First-principles data

## gas-phase ion-pair formation e⁻ + Al(NMe2)3 → Al(NMe2)2⁺ + NMe2⁻ + e⁻
PBE0-D3(BJ)//ωB97X-D3(BJ) results
remark: not checked against measurements
thermochemical threshold energy at 0 K: 9.71 eV

## gas-phase dissociative ionization e⁻ + Hf(NHMe)4 → Hf(NHMe)3 + NHMe⁺ (rearranged) + 2 e⁻
B2GP-PLYP-D3(BJ)//ωB97X-D3(BJ) results
remark: not checked against measurements
thermochemical threshold energy at 0 K: 10.27 eV

## the gas-phase dissociative ionization e⁻ + SiCpF3 → SiCpF2⁺ (rearranged) + F + 2 e⁻
B2GP-PLYP-D3(BJ)//ωB97X-D3(BJ) results
remark: not checked against measurements
thermochemical threshold energy at 0 K: 13.56 eV

## reaction GaH2Br(g) + e⁻ → GaH2(g) + Br⁻(g)
r2SCAN-D4//ωB97X-D3(BJ) results
remark: not checked against measurements
thermochemical threshold energy at 0 K: 0.65 eV

## gas-phase dissociative electron attachment e⁻ + Zr(NMe2)(OH) → Zr(NMe2)⁻ + OH
CCSD(T)//ωB97X-D3(BJ) results
remark: not checked against measurements; a ground state's spin is unsure
thermochemical threshold energy at 0 K: 4.99 eV

## the gas-phase dissociative electron attachment e⁻ + NbF → Nb + F⁻
B2GP-PLYP-D3(BJ)//ωB97X-D3(BJ) results
remark: not checked against measurements
thermochemical threshold energy at 0 K: 2.54 eV

## gas-phase ion-pair formation e⁻ + SeMe → Se⁻ + CH3⁺ + e⁻
B2GP-PLYP-D3(BJ)//ωB97X-D3(BJ) results
remark: not checked against measurements
thermochemical threshold energy at 0 K: 10.45 eV

## the gas-phase ion-pair formation e⁻ + IrOI → IrI⁺ + O⁻ + e⁻
r2SCAN-D4//ωB97X-D3(BJ) results
remark: not checked against measurements; a ground state's spin is unsure
thermochemical threshold energy at 0 K: 12.25 eV

## the gas-phase dissociative ionization e⁻ + SiMe2(NMe2)2 → SiMe2(NMe2)⁺ + NMe2 + 2 e⁻
ωB97M-V//ωB97X-D3(BJ) results
remark: not checked against measurements
thermochemical threshold energy at 0 K: 9.48 eV

## gas-phase dissociative electron attachment e⁻ + AlCl3(NMe3) → AlCl2(NMe3) + Cl⁻
PBE0-D3(BJ)//ωB97X-D3(BJ) results
remark: not checked against measurements
thermochemical threshold energy at 0 K: 1.74 eV

## gas-phase dissociative ionization e⁻ + AsH(vinyl) → As(vinyl) + H⁺ + 2 e⁻
ωB97M-V//ωB97X-D3(BJ) results
remark: not checked against measurements
thermochemical threshold energy at 0 K: 16.37 eV

## gas-phase dissociative ionization e⁻ + SiCl3(dmae) → SiCl3 + dmae⁺ (rearranged) + 2 e⁻, dmae: 2-dimethylaminoethoxo
r2SCAN-D4//ωB97X-D3(BJ) results
remark: not checked against measurements
thermochemical threshold energy at 0 K: 9.74 eV

## Br atom elimination from PHBr2 upon gas-phase electron capture to leave the PHBr⁻ anion
CCSD(T)//ωB97X-D3(BJ) results
remark: not checked against measurements
thermochemical threshold energy at 0 K: 1.02 eV

## gas-phase ion-pair formation e⁻ + Hf(NEtMe)4 → Hf(NEtMe)3⁺ (rearranged) + NEtMe⁻ + e⁻
PBE0-D3(BJ)//ωB97X-D3(BJ) results
remark: not checked against measurements
thermochemical threshold energy at 0 K: 8.25 eV

## Br⁻ + BBr2·py channel in gas-phase DEA to the pyridine adduct BBr3·py, py: pyridine
r2SCAN-D4//ωB97X-D3(BJ) results
remark: not checked against measurements
thermochemical threshold energy at 0 K: -0.49 eV

## the gas-phase dissociative ionization e⁻ + InMe3(OH2) → InMe3⁺ + H2O + 2 e⁻
r2SCAN-D4//ωB97X-D3(BJ) results
remark: not checked against measurements
thermochemical threshold energy at 0 K: 8.20 eV